Q: What does HSE06 on r2SCAN geometries give for an O atom (bonded to 4 Zn; 2.90 Å from the defect) at an O vacancy holding two H (charge +2; as one H on metal and a hydroxyl; the missing O was bonded to 4 Zn; nearest metals Zn at 1.9 Å, Zn at 2.0 Å, Zn at 2.2 Å, Zn at 2.4 Å and Zn at 2.7 Å) in amorphous In-Zn oxide (In:Zn = 1:5) (remark: such values missed their lab check; a learned potential made the glass)?
A: The ¹⁷O quadrupole coupling constant (C_Q) is 0.73 MHz.

Q: What does LAK on r2SCAN geometries give for an O atom (bonded to 3 Zn; to 1 Ga and 2 Zn without the defect; 1.46 Å from the defect) at interstitial H (charge -1; as a hydroxyl; nearest metals Ga at 2.4 Å, Zn at 2.5 Å, Zn at 2.5 Å, Zn at 2.7 Å and Zn at 2.7 Å) in gallium zinc oxide (amorphous, 1 Ga per 2 Zn) (remark: such values missed their lab check; a learned potential made the glass; metals trap two of the electrons, and in HSE06 such forms are almost never as stable as charge +1; includes a lasting rearrangement of the glass)?
A: The ¹⁷O quadrupole coupling constant (C_Q) is -2.96 MHz.

Task: estimate the HSE06 on r2SCAN geometries result for an O atom (bonded to 3 In and 1 Ga; 3.33 Å from the defect) at interstitial H (charge -1; as a hydroxyl; nearest metals Ga at 2.4 Å, In at 2.8 Å, Zn at 2.9 Å, Zn at 3.0 Å and Ga at 3.6 Å) in a-InGaZnO (In:Ga:Zn = 3:2:1) (remark: such values missed their lab check; a learned potential made the glass; it may ionize in a larger cell; metals trap two of the electrons, and in HSE06 such forms are almost never as stable as charge +1; includes a lasting rearrangement of the glass).
Answer: ¹⁷O quadrupole coupling constant (C_Q) 3.89 MHz

Q: What does HSE06 on r2SCAN geometries give for an O atom (bonded to 1 In and 2 Ga; 2.04 Å from the defect) at interstitial H (charge +1; as a hydroxyl; nearest metals Ga at 2.4 Å, In at 2.6 Å, In at 2.7 Å, In at 3.0 Å and Ga at 3.1 Å) in indium gallium oxide (amorphous, 1 In per 2 Ga) (remark: such values missed their lab check; a learned potential made the glass)?
A: The ¹⁷O quadrupole coupling constant (C_Q) is 4.83 MHz.

Q: What does HSE06 on r2SCAN geometries give for an O atom (bonded to 4 In; 2.60 Å from the defect) at an O vacancy holding two H (charge +2; as one H on metal and a hydroxyl; the missing O was bonded to 4 In; nearest metals In at 2.1 Å, In at 2.2 Å, In at 2.5 Å, In at 2.6 Å and Ga at 3.6 Å) in indium gallium oxide (amorphous, 2 In per 1 Ga) (remark: such values missed their lab check; a learned potential made the glass)?
A: The ¹⁷O quadrupole coupling constant (C_Q) is 4.06 MHz.

Q: What does LAK on r2SCAN geometries give for an O atom (bonded to 1 In and 3 Zn; 2.90 Å from the defect) at an O vacancy (charge +2; the missing O was bonded to 1 In and 2 Zn; nearest metals Zn at 2.1 Å, Zn at 2.1 Å, In at 2.5 Å, In at 3.4 Å and Zn at 3.5 Å) in amorphous In-Zn oxide (In:Zn = 1:1) (remark: such values missed their lab check; a learned potential made the glass)?
A: The ¹⁷O quadrupole coupling constant (C_Q) is -2.23 MHz.

Q: What does r2SCAN with semicore states give for an O atom (bonded to 1 Ga and 2 Zn at 1.82 to 1.96 Å) in a-InGaZnO (In:Ga:Zn = 1:2:1) (undefected host, quenched structure no. 6) (remark: such values missed their lab check; a learned potential made the glass)?
A: The ¹⁷O quadrupole coupling constant (C_Q) is 4.49 MHz.

Task: estimate the LAK on r2SCAN geometries result for an O atom (bonded to 3 Ga; 3.22 Å from the defect) at an O vacancy (charge 0; the missing O was bonded to 2 Ga and 2 Zn; nearest metals Zn at 1.6 Å, Zn at 1.6 Å, Ga at 1.9 Å, Ga at 2.5 Å and Ga at 3.5 Å) in gallium zinc oxide (amorphous, 2 Ga per 1 Zn) (remark: such values missed their lab check; a learned potential made the glass).
Answer: ¹⁷O quadrupole coupling constant (C_Q) 4.77 MHz

Task: estimate the HSE06 on r2SCAN geometries result for an O atom (neighbours Zn at 1.94 Å (which has 3 O), Zn at 1.98 Å (4 O), Zn at 1.98 Å (4 O), In at 2.16 Å (5 O); 3.17 Å from the defect) at an O vacancy (charge +2; the missing O was bonded to 1 In and 2 Zn; nearest metals In at 2.2 Å, Zn at 2.7 Å, Zn at 2.8 Å, Zn at 2.8 Å and Zn at 3.0 Å) in amorphous In-Ga-Zn oxide (In:Ga:Zn = 5:1:6) (remark: such values missed their lab check; a learned potential made the glass; includes a lasting rearrangement of the glass; the sign means little, as η is near 1).
Answer: ¹⁷O quadrupole coupling constant (C_Q) -2.48 MHz and electric field gradient asymmetry parameter 0.98

Task: estimate the LAK on r2SCAN geometries result for an O atom (bonded to 1 In and 2 Ga; 2.75 Å from the defect) at an O vacancy with one H 2.2 Å away (charge -1; as H on metal; the missing O was bonded to 1 In, 1 Ga and 1 Zn; the metals nearest to the vacant site are In at 1.6 Å, Ga at 1.7 Å, Zn at 2.5 Å, Zn at 2.7 Å and Ga at 3.7 Å) in amorphous InGaZnO₄ (a-InGaZnO₄) (remark: such values missed their lab check; a learned potential made the glass; metals trap two of the electrons, and in HSE06 such forms are almost never as stable as charge +1).
Answer: ¹⁷O quadrupole coupling constant (C_Q) 4.52 MHz

Q: What does HSE06 on r2SCAN geometries give for an O atom (bonded to 1 Ga and 3 Zn; 3.62 Å from the defect) at an O vacancy with one H 2.3 Å away (charge -1; as H on metal; the missing O was bonded to 2 Ga and 1 Zn; the metals nearest to the vacant site are Ga at 1.6 Å, Ga at 1.8 Å, Zn at 2.5 Å, Zn at 2.9 Å and Zn at 3.3 Å) in amorphous Ga-Zn oxide (Ga:Zn = 1:5) (remark: such values missed their lab check; a learned potential made the glass; metals trap two of the electrons, and in HSE06 such forms are almost never as stable as charge +1)?
A: The ¹⁷O quadrupole coupling constant (C_Q) is -1.33 MHz.

Q: What does LAK on r2SCAN geometries give for an O atom (bonded to 3 In and 1 Zn; 3.93 Å from the defect) at interstitial H (charge -1; as a hydroxyl; nearest metals Zn at 2.4 Å, In at 2.6 Å, In at 2.7 Å, In at 3.0 Å and In at 3.3 Å) in amorphous In-Ga-Zn oxide (In:Ga:Zn = 4:1:1) (remark: such values missed their lab check; a learned potential made the glass; metals trap two of the electrons, and in HSE06 such forms are almost never as stable as charge +1; includes a lasting rearrangement of the glass)?
A: The ¹⁷O quadrupole coupling constant (C_Q) is 3.23 MHz.

Q: What does LAK on r2SCAN geometries give for an O atom (bonded to 1 In and 3 Zn; 3.73 Å from the defect) at an O vacancy (charge 0; the missing O was bonded to 2 In and 1 Zn; nearest metals In at 1.6 Å, Zn at 1.6 Å, In at 2.1 Å, Zn at 2.9 Å and Zn at 3.2 Å) in amorphous In-Zn oxide (In:Zn = 1:2) (remark: such values missed their lab check; a learned potential made the glass)?
A: The ¹⁷O quadrupole coupling constant (C_Q) is 2.64 MHz.

Q: What does r2SCAN meta-GGA give for an O atom (bonded to 1 In, 1 Ga and 2 Zn; 3.17 Å from the defect) at an O vacancy holding one H (charge -1; as H on metal; the missing O was bonded to 2 In and 2 Zn; nearest metals Zn at 1.7 Å, Zn at 2.0 Å, In at 2.3 Å, In at 2.4 Å and Ga at 3.5 Å) in amorphous In-Ga-Zn oxide (In:Ga:Zn = 5:1:3) (remark: such values missed their lab check; a learned potential made the glass; it may ionize in a larger cell; metals trap two of the electrons, and in HSE06 such forms are almost never as stable as charge +1)?
A: The ¹⁷O quadrupole coupling constant (C_Q) is -2.29 MHz and the electric field gradient asymmetry parameter is 0.89.

Q: What does r2SCAN with semicore states give for an O atom (bonded to 4 In at 2.15 to 2.19 Å) in amorphous In-Ga oxide (In:Ga = 3:1) (defect-free, quenched sample 6) (remark: such values missed their lab check; a learned potential made the glass)?
A: The ¹⁷O quadrupole coupling constant (C_Q) is -2.19 MHz.

Task: estimate the HSE06 on r2SCAN geometries result for an O atom (bonded to 3 Ga; 2.70 Å from the defect) at an O vacancy holding one H (charge +1; as H on metal; the missing O was bonded to 2 Ga and 1 Zn; nearest metals Ga at 2.0 Å, Ga at 2.0 Å, Zn at 2.6 Å, Ga at 3.1 Å and Ga at 3.3 Å) in gallium zinc oxide (amorphous, 5 Ga per 1 Zn) (remark: such values missed their lab check; a learned potential made the glass).
Answer: ¹⁷O quadrupole coupling constant (C_Q) 5.00 MHz

Task: estimate the LAK on r2SCAN geometries result for an O atom (bonded to 2 In and 1 Zn; 3.97 Å from the defect) at an O vacancy with one H 2.2 Å away (charge -1; as H on metal; the missing O was bonded to 1 In and 3 Zn; the metals nearest to the vacant site are Zn at 1.6 Å, In at 1.9 Å, Zn at 2.1 Å, Zn at 2.2 Å and Zn at 3.2 Å) in indium zinc oxide (amorphous, 1 In per 3 Zn) (remark: such values missed their lab check; a learned potential made the glass; the structure isn't a minimum in HSE06; it may ionize in a larger cell; metals trap two of the electrons, and in HSE06 such forms are almost never as stable as charge +1; the sign means little, as η is near 1).
Answer: ¹⁷O quadrupole coupling constant (C_Q) 3.58 MHz

Task: estimate the r2SCAN meta-GGA result for an O atom (bonded to 1 In and 3 Zn; 3.66 Å from the defect) at interstitial H (charge -1; as a hydroxyl; nearest metals Zn at 2.5 Å, Ga at 2.7 Å, Zn at 2.7 Å, In at 2.9 Å and In at 2.9 Å) in a-InGaZnO (In:Ga:Zn = 2:1:3) (remark: such values missed their lab check; a learned potential made the glass; it may ionize in a larger cell; metals trap two of the electrons, and in HSE06 such forms are almost never as stable as charge +1; includes a lasting rearrangement of the glass).
Answer: ¹⁷O quadrupole coupling constant (C_Q) -2.85 MHz and electric field gradient asymmetry parameter 0.69

Task: estimate the r2SCAN meta-GGA result for an O atom (neighbours Ga at 1.90 Å (which has 4 O), Ga at 1.97 Å (3 O), In at 2.12 Å (6 O); 2.34 Å from the defect) at an O vacancy with one H 2.9 Å away (charge -1; as H on metal; the missing O was bonded to 4 Ga; the metals nearest to the vacant site are Ga at 1.4 Å, Ga at 1.5 Å, Ga at 2.4 Å, Ga at 3.5 Å and Ga at 3.8 Å) in indium gallium oxide (amorphous, 1 In per 5 Ga) (remark: such values missed their lab check; a learned potential made the glass; metals trap two of the electrons, and in HSE06 such forms are almost never as stable as charge +1).
Answer: ¹⁷O quadrupole coupling constant (C_Q) 6.49 MHz and electric field gradient asymmetry parameter 0.52

Task: estimate the LAK on r2SCAN geometries result for an O atom (bonded to 2 In and 1 Ga; 3.27 Å from the defect) at an O vacancy with one H 2.2 Å away (charge -1; as H on metal; the missing O was bonded to 1 In and 3 Zn; the metals nearest to the vacant site are Zn at 1.5 Å, In at 1.9 Å, Zn at 2.4 Å, Zn at 2.5 Å and Zn at 3.7 Å) in amorphous In-Ga-Zn oxide (In:Ga:Zn = 2:1:2) (remark: such values missed their lab check; a learned potential made the glass; metals trap two of the electrons, and in HSE06 such forms are almost never as stable as charge +1).
Answer: ¹⁷O quadrupole coupling constant (C_Q) 4.17 MHz

Q: What does LAK on r2SCAN geometries give for an O atom (bonded to 2 In and 1 Zn; 2.63 Å from the defect) at an O vacancy holding one H (charge +1; as H on metal; the missing O was bonded to 3 In; nearest metals In at 2.0 Å, In at 2.0 Å, In at 2.2 Å, Zn at 3.3 Å and In at 3.6 Å) in amorphous In-Zn oxide (In:Zn = 5:1) (remark: such values missed their lab check; a learned potential made the glass)?
A: The ¹⁷O quadrupole coupling constant (C_Q) is 4.17 MHz.

Task: estimate the HSE06 on r2SCAN geometries result for an O atom (neighbours In at 2.01 Å (which has 5 O), In at 2.08 Å (6 O); 3.85 Å from the defect) at an O vacancy (charge +2; the missing O was bonded to 2 In and 1 Ga; nearest metals Ga at 1.3 Å, In at 2.4 Å, In at 2.5 Å, Zn at 2.9 Å and In at 3.3 Å) in a-InGaZnO (In:Ga:Zn = 10:1:1) (remark: such values missed their lab check; a learned potential made the glass; includes a lasting rearrangement of the glass).
Answer: ¹⁷O quadrupole coupling constant (C_Q) -5.64 MHz and electric field gradient asymmetry parameter 0.85

Q: What does HSE06 on r2SCAN geometries give for an O atom (bonded to 1 Ga and 3 Zn; 3.03 Å from the defect) at interstitial H (charge -1; as H on metal; nearest metals Zn at 1.6 Å, In at 2.2 Å, Zn at 2.6 Å, Ga at 2.7 Å and Ga at 3.1 Å) in a-InGaZnO (In:Ga:Zn = 1:3:6) (remark: such values missed their lab check; a learned potential made the glass; usually not the lowest form at this charge; includes a lasting rearrangement of the glass)?
A: The ¹⁷O quadrupole coupling constant (C_Q) is 2.71 MHz.

Q: What does LAK on r2SCAN geometries give for an O atom (bonded to 2 In and 1 Ga; 3.53 Å from the defect) at interstitial H (charge -1; as H on metal; nearest metals In at 1.8 Å, In at 2.0 Å, Ga at 3.1 Å, Ga at 3.5 Å and Ga at 3.7 Å) in indium gallium oxide (amorphous, 1 In per 1 Ga) (remark: such values missed their lab check; a learned potential made the glass; usually not the lowest form at this charge)?
A: The ¹⁷O quadrupole coupling constant (C_Q) is 5.72 MHz.